Calculated properties

Within RPBE on r²SCAN geometries, La migration by the vacancy mechanism in CuAl2 (I4/mcm) (on Al's site, paired with a vacancy of Al) (remark: not checked against measurements) is found to have a solute-vacancy binding energy (positive if they attract) of 1.54 eV. the metathesis reaction SiH2I2 + In(CH3)3 → SiHI2CH3 + InH(CH3)2 in the gas phase was studied in ωB97M-V//ωB97X-D3(BJ) (remark: not checked against measurements), where its reaction enthalpy at 298 K equals -38.5 kJ/mol, its Gibbs energy of reaction at 100 °C and 1 bar equals -36.0 kJ/mol, its Gibbs energy of reaction at 200 °C and 1 bar equals -35.9 kJ/mol, its Gibbs energy of reaction at 300 °C and 1 bar equals -36.0 kJ/mol and its Gibbs energy of reaction at 400 °C and 1 bar equals -36.1 kJ/mol. An O atom (neighbours Ga at 1.92 Å (which has 5 O), In at 2.05 Å (6 O), In at 2.08 Å (6 O); H at 2.19 Å; 2.19 Å from the defect) at interstitial H (charge -1; as H on metal; nearest metals Ga at 1.5 Å, In at 2.3 Å, Ga at 2.3 Å, Ga at 3.5 Å and Ga at 3.5 Å) in amorphous In-Ga-O with In:Ga = 1:5 was studied in DFT-r2SCAN (remark: such values missed their lab check; a learned potential made the glass; usually not the lowest form at this charge; includes a lasting rearrangement of the glass), where its quadrupole coupling C_Q of ¹⁷O equals 5.11 MHz and its field-gradient asymmetry η equals 0.41. the reaction SiH3N(CH3)2* → N(CH3)2* + SiH3* on Co/Si-terminated CoSi(100) precovered with 1.9 (EtCp) per nm² (1.56 nm² cell) was studied in optB88-vdW//rev-vdW-DF2 (remark: the same calculation in rev-vdW-DF2 missed its lab check on clean surfaces' barriers; an adsorbed state may be short-lived; it may split as it lands; only an estimate, as no saddle converged), where its activation barrier from the adsorbed reactant equals 0.78 eV. Within r²SCAN+rVV10, the reaction Sn-O + H2O → Sn-OH + H-O of one molecule with one Sn-O bond in glassy ZnSnO3 (at one 2.29 Å bond picked for a low product, with the attacked Sn bonded to 6 O, and the leaving O to 2 Zn and 2 Sn at angles of 97°, 102° and 133° to the bond, with the molecule beside it, before it reacts) (remark: a learned potential made the glass) is found to have a Bader charge of the attacked Sn of 2.56 e, a Bader charge of the leaving O of -1.26 e, a Bader charge of the molecule's O of -1.34 e and a Bader charge of the transferred H of 0.67 e. perovskite SrZrO3 with 2 K for Sr and 1 O vacancy per 8 formula units (lowest arrangement found, stress-free, space group Pm, pseudocubic axes a ≤ b ≤ c, single domain at 0 K and fixed strain) was studied in DFT (LDA) (remark: the same calculation in r2SCAN+rVV10 missed its lab check; the cell is polar, so this may be a frozen ferroelectric's response), where its lowest principal static permittivity equals 28.3, its middle principal static permittivity equals 30.8 and its highest principal static permittivity equals 34.2. The etch step (*O)2SiF2 + HF(g) → (*O)SiF3 + *OH (HF breaking the Si-O back bond; once the site has reacted with 1 HF) on amorphous SiO2 slab carrying 4.1 F atoms per nm² of surface (at the Si that starts bonded to F at 1.56, F at 1.57, O at 1.60 and O at 1.60 Å, whose 1.60 Å bond breaks, 1.45 nm² cell) was studied in transition-state theory on r²SCAN+rVV10 (remark: this method missed its lab check on barriers; one patch of a glass that a learned potential made; one site of one small amorphous model; the surface is metastable, as it has a lower form), where its log10 of the rate of crossing the barrier in s⁻¹ (from the gas at 1 Torr, per free site, 25 °C) equals -8.5, its log10 of the rate of crossing the barrier in s⁻¹ (from the gas at 1 Torr, per free site, 250 °C) equals -4.0, its log10 of the rate of crossing the barrier in s⁻¹ (from the gas at 1 Torr, per free site, 600 °C) equals -1.6, its log10 of the rate constant of crossing the barrier in s⁻¹ (from the adsorbed state, 25 °C) equals -5.2, its log10 of the rate constant of crossing the barrier in s⁻¹ (from the adsorbed state, 250 °C) equals 2.1 and its log10 of the rate constant of crossing the barrier in s⁻¹ (from the adsorbed state, 600 °C) equals 6.0. the aqueous cleavage of the Ta-O bond of TaO(OH)2-OTaO(OH)2 (a cluster model of Ta2O5) by HF (3 further explicit waters, etchant at 1 mol/L, a path on which the metal first binds the new group) was studied in r²SCAN-D4/SMD//B3LYP-D4 (remark: this method missed its lab check; the change with temperature is unreliable; the metal has fewer neighbors than in many solids, so may react far more easily than its film; the metal may hold too few waters; ωB97M-V's barriers on metals are below measured ones; forms with a further bridge, which can be much lower, were left out), where its log10 of the Eyring rate per bond in s⁻¹ (80 °C, 1 mol/L of etchant) equals 3.3. Within r²SCAN ΔSCF on r²SCAN+rVV10 geometries, a C atom (in C2H3O2; bonded to 3 H and C) of reacted acetic acid (split into C2H3O2 (on Ta) and H (on O)) on amorphous Ta2O5 with 4.7 OH groups/nm² (coverage 0.79 per nm²) (remark: not checked against measurements; one small patch, and a learned potential made the glass; the surface is metastable, as it has a lower form; other products may be lower) is found to have a core-level C 1s binding-energy shift (relative to C bonded to 3 H and C in gaseous AcOH) of -2.04 eV, an initial-state part of the C 1s shift (relative to C bonded to 3 H and C in gaseous AcOH) of -0.65 eV and a final-state (screening) part of the C 1s shift (relative to C bonded to 3 H and C in gaseous AcOH) of -1.39 eV. Within r²SCAN+rVV10, the reaction Si-O + HBr → Si-Br + H-O of one molecule with one Si-O bond in glassy MgSiO3 (at one 1.64 Å bond picked for a low transition state, with the attacked Si bonded to 4 O, and the leaving O to 2 Si and 1 Mg at angles of 124° and 130° to the bond, with the molecule beside it, before it reacts) (remark: a learned potential made the glass; other bonds change too) is found to have a distance from the attacked Si to the leaving O of 1.66 Å, a distance from the attacked Si to the molecule's Br of 3.15 Å, a distance from the molecule's Br to the transferred H of 1.74 Å and a distance from the leaving O to the transferred H of 4.53 Å. Within r²SCAN+rVV10, the reaction Si-O + H2 → Si-H + H-O of one molecule with one Si-O bond in glassy La2Si2O7 (at one 1.61 Å bond picked as typical, with the attacked Si bonded to 4 O, and the leaving O to 1 Si and 2 La at angles of 100° and 143° to the bond, in the product) (remark: a learned potential made the glass; other bonds change too; the attacked bond doesn't fully break) is found to have a distance from the attacked Si to the leaving O of 1.73 Å, a distance from the attacked Si to the molecule's attacking H of 1.50 Å, a distance from the molecule's attacking H to the transferred H of 3.23 Å and a distance from the leaving O to the transferred H of 1.04 Å. The reaction Zn-O + HBr → Zn-Br + H-O of one molecule with one Zn-O bond in glassy InGaZnO4 (at one 1.97 Å bond picked as typical, with the attacked Zn bonded to 4 O, and the leaving O to 1 Zn, 1 Ga and 2 In at angles of 104°, 106° and 112° to the bond, before the molecule comes) was studied in r²SCAN+rVV10 (remark: a learned potential made the glass), where its Bader charge of the attacked Zn equals 1.29 e and its Bader charge of the leaving O equals -1.28 e. Within DFT-r2SCAN, diffusion of the Ni vacancy along the (101) twin boundary in MnP-type NiSi (remark: not checked against measurements) is found to have a segregation energy from the same defect in bulk NiSi (negative if bound) of -0.26 eV. Within r²SCAN+rVV10, the reaction Si-O + H2S → Si-SH + H-O of one molecule with one Si-O bond in p-OSG (SiCOH) with 2 CH3 per 3 Si (cell composition Si27C18O45H54) (at one 1.62 Å bond picked as typical, with the attacked Si bonded to 3 O and 1 C, and the leaving O to 2 Si at an angle of 141° to the bond, with the molecule beside it, before it reacts) (remark: the glass is a bond-switching model) is found to have a Bader charge of the attacked Si of 3.15 e, a Bader charge of the leaving O of -1.64 e, a Bader charge of the molecule's S of 0.05 e and a Bader charge of the transferred H of 0.01 e. An O atom (bonded to 2 In, 1 Ga and 1 Zn at 1.96 to 2.23 Å) in amorphous mixed oxide of indium, gallium and zinc in the atomic proportions 1:4:1 (defect-free, quenched sample 8) was studied in LAK on r²SCAN geometries (remark: such values missed their lab check; a learned potential made the glass), where its quadrupole coupling C_Q of ¹⁷O equals 1.82 MHz. Within r²SCAN+rVV10, the band of the bend of OH bonded to two Al (the 3rd highest in wavenumber of 3 such; one mode per cell) at the reacting site before the step O-H* + HfCl4 → O-HfCl3* + HCl on amorphous Al2O3 with 7.2 OH per nm² (1.1 nm² cell) (remark: such values missed their lab check in r2SCAN+rVV10; one small patch, and a learned potential made the glass; other bonds also changed, which the equation doesn't show; less sure, as it couples to atoms that were held) is found to have a harmonic wavenumber of 698 cm-1 and a harmonic wavenumber with D in place of H of 543 cm-1. Within PBE0-D3(BJ)/SMD//B3LYP-D4, the MoO2(OH)-NHMoO2OH + HF2⁻ reaction in water (Mo–N cleavage, cluster model of an oxidized Mo nitride surface) (3 further explicit waters, etchant at 1 mol/L, a path on which the metal first binds the new group) (remark: this method missed its lab check; the change with temperature is unreliable; another path, with a much lower barrier, may be taken instead; the metal has fewer neighbors than in many solids, so may react far more easily than its film; the metal may hold too few waters; ωB97M-V's barriers on metals are below measured ones; forms with a further bridge, which can be much lower, were left out) is found to have a log10 of the Eyring rate per bond in s⁻¹ (80 °C, 1 mol/L of etchant) of 9.0. Na on In's site in InAlP2 (P-4m2) (in the growth that favours it most, with chemical potentials relative to the elements of -0.73 eV for Na and -0.47 eV for In) was studied in r²SCAN with HSE06 band edges (remark: not converged with the cell's size; not checked against measurements), where its formation energy with Fermi level at valence band top (charge +1) equals 2.60 eV. the oxidative addition Pt(PF3)3(g) + HI(g) → PtHI(PF3)3(g) was studied in r²SCAN-D4//ωB97X-D3(BJ) (remark: the same calculation in ωB97M-V missed its lab check on activation energies; a lower saddle may exist; part of the path wasn't followed, so the barrier may be higher), where its transition-state enthalpy at 298 K (relative to the separated reactants, singlet path) equals -20.0 kJ/mol. Within rev-vdW-DF2, the reaction WOCl4(g) + 2 Zn(C2H5)2(g) → W(s) + 2 ZnCl2(g) + 3/2 C2H4(g) + 2 C2H6(g) + CO(g) + H2(g) (remark: this method missed its lab check, putting depositions too far uphill) is found to have an electronic reaction energy of -0.03 eV, a reaction free energy with each gas at 1 bar (200 °C) of -3.11 eV, a reaction free energy with each gas at 1 bar (300 °C) of -3.68 eV and a reaction free energy with each gas at 1 bar (400 °C) of -4.25 eV. the gas-phase reaction Hf(CH3O)(MeCp)2(CH3) + Si(NH2)4 → Hf(CH3O)(MeCp)(CH3)(NH2) + Si(NH2)3(cyclo[C(CH3)CHCHCHCH]) (second reactant: a molecular model of an amino group; surface modeled: silicon nitride) was studied in transition-state theory with Eckart tunneling on PBE0-D3(BJ)//ωB97X-D3(BJ) (remark: not checked against measurements; another of the model's groups binds in the highest saddle, which may lie too low), where its log10 of the rate constant in cm³ molecule⁻¹ s⁻¹ (100 °C, high-pressure limit) equals -33.3, its log10 of the rate constant in cm³ molecule⁻¹ s⁻¹ (200 °C, high-pressure limit) equals -29.9, its log10 of the rate constant in cm³ molecule⁻¹ s⁻¹ (300 °C, high-pressure limit) equals -27.7 and its log10 of the rate constant in cm³ molecule⁻¹ s⁻¹ (400 °C, high-pressure limit) equals -26.1. K on Al's site in wurtzite AlN (P63mc) (net spin 1 μB at charge -1 and 0 μB at charge -2) was studied in DD-r²SCAN, where its transition level above valence band (-1/-2) equals 2.75 eV and its transition level below conduction band (-1/-2) equals 3.90 eV. A substitutional B impurity at the Ga site adjacent to a substitutional Mn impurity at the Ga site in alpha-gallium nitride (charge 0, spin 2, about C1 symmetry, nucleus: Ga with 4 N at 1.92 to 1.95 Å, 3.2 Å from the atom with the most spin) was studied in DFT-HSE06 (remark: the isotropic part lacks core polarization), where its principal ⁶⁹Ga hyperfine value (smallest in size) equals 10.9 MHz, its principal ⁶⁹Ga hyperfine value (middle in size) equals 11.8 MHz and its principal ⁶⁹Ga hyperfine value (largest in size) equals 14.0 MHz. Within DD-PBE0 on HSE06 geometries, a substitutional Si impurity at the As site adjacent to a missing Ga atom in zincblende gallium arsenide (charge -1, spin 1/2, about Cs symmetry) (remark: this charge is never the stable one) is found to have a net spin on all the As atoms of 0.83 electrons, a net spin on all the Ga atoms of 0.17 electrons and a net spin on all the Si atoms of 0.00 electrons. A C atom (bonded to O and Co; one of 4 alike) of intact adsorbed dicobalt hexacarbonyl tert-butylacetylene on Ir(111) with one fcc-bound O atom per four top-layer Ir atoms (2×2 periodicity) (coverage 0.98 per nm²) was studied in PBEsol ΔSCF on r²SCAN+rVV10 geometries (remark: its lab check passed, but had no case like this; at best metastable, as a reacted form is lower; a charge-transfer final state, so the main line may lie higher), where its core-level C 1s binding energy (from the Fermi level, calibrated to one measured line) equals 286.46 eV. the metathesis reaction WO2Cl2 + SiH2I2 → WO2ClI + SiH2ClI in the gas phase was studied in CCSD(T)//ωB97X-D3(BJ) (remark: not checked against measurements; its basis overbinds saddles with such heavy atoms, so the barrier is probably too low), where its activation enthalpy at 298 K (from separated reactants, singlet path) equals 86.1 kJ/mol. Within HSE06 on r²SCAN geometries, an In atom (bonded to 5 O; 2.97 Å from the defect) at interstitial H (charge -1; as a hydroxyl; nearest metals Zn at 2.4 Å, Zn at 2.7 Å, Zn at 2.7 Å, In at 2.8 Å and In at 2.9 Å) in amorphous In-Zn-O with In:Zn = 2:1 (remark: such values missed their lab check, which had only other elements; a learned potential made the glass; it may ionize in a larger cell; metals trap two of the electrons, and in HSE06 such forms are almost never as stable as charge +1; includes a lasting rearrangement of the glass) is found to have a quadrupole coupling C_Q of ¹¹⁵In of -66 MHz. Within one-shot HSE06 on r²SCAN+rVV10 orbitals and geometries, an unsupported (101) slab of rutile GeO2 (space group P42/mnm) containing 6 cation layers (in-plane lattice relaxed, with areas as cut, bare) (remark: this method missed its lab check; the k-mesh can miss a band edge) is found to have an ionisation energy (from the bulk band edge, mean of both faces) of 8.88 eV. O in an interstitial position adjacent to a missing Si atom in osmium monosilicide (OsSi) (Pm-3m, no. 221) was studied in DFT-r2SCAN, where its relaxation volume (216-site supercell) equals 3.6 Å³, its distance from the defect atom to the nearest Si atom equals 1.67 Å, its distance from the O defect atom to the center of the vacant site equals 1.62 Å and its Bader charge of the O defect atom equals -1.41 e. An O atom (neighbours Ga at 1.84 Å (which has 4 O), Zn at 1.87 Å (3 O), Zn at 1.91 Å (4 O); 3.13 Å from the defect) at an O vacancy holding one H (charge +1; as H on metal; the missing O was bonded to 1 Ga and 2 Zn; nearest metals Ga at 1.7 Å, Zn at 2.0 Å, Zn at 2.2 Å, Zn at 2.9 Å and Zn at 3.8 Å) in amorphous Ga-Zn oxide (Ga:Zn = 1:1) was studied in LAK on r²SCAN geometries (remark: such values missed their lab check; a learned potential made the glass), where its quadrupole coupling C_Q of ¹⁷O equals 4.72 MHz and its field-gradient asymmetry η equals 0.86. Within LAK on r²SCAN geometries, an O atom (bonded to 4 In at 2.12 to 2.48 Å) in amorphous In-Ga-Zn oxide (In:Ga:Zn = 10:1:1) (defect-free, quenched sample 6) (remark: such values missed their lab check; a learned potential made the glass) is found to have a quadrupole coupling C_Q of ¹⁷O of 2.47 MHz. gaseous Sn(CH2Ph)Cl3 (name: (benzyl)trichlorotin) was studied in G0W0@ωB97X-D3(BJ)//ωB97X-D3(BJ), where its binding energy of occupied level 1 (counted from the highest, with levels of like energy grouped) equals 9.1 eV.